NTa2 [P-31m, trigonal], Cd impurity, rich limits set by the pure elements or spontaneous vacancies, ignoring other compounds by PBEsol on r2SCAN geometries (remark: the same calculation in r2SCAN missed its lab check) → equilibrium activation energy for diffusion by the Ta vacancy mechanism, relative to its most stable site (Ta-rich limit) 6.33 eV, N-rich equilibrium activation enthalpy of diffusion via V_Ta, with its most stable site as the zero of energy 4.75 eV
TaC [Fm-3m], dissolved Bi, rich limits set by the pure elements or spontaneous vacancies, ignoring other compounds by optB86b-vdW on r2SCAN geometries (remark: the same calculation in r2SCAN missed its lab check; this route is in doubt) → equilibrium activation energy for diffusion by the Ta vacancy mechanism, relative to its most stable site (Ta-rich limit) 7.96 eV, C-rich equilibrium activation enthalpy of diffusion via V_Ta, with its most stable site as the zero of energy 7.36 eV
CTa2 [P-3m1, trigonal], Ir impurity, rich limits set by the pure elements or spontaneous vacancies, ignoring other compounds by PBEsol on r2SCAN geometries (remark: the same calculation in r2SCAN missed its lab check; this route is in doubt) → equilibrium activation energy for diffusion by the Ta vacancy mechanism, relative to its most stable site (Ta-rich limit) 7.69 eV, C-rich equilibrium activation enthalpy of diffusion via V_Ta, with its most stable site as the zero of energy 6.69 eV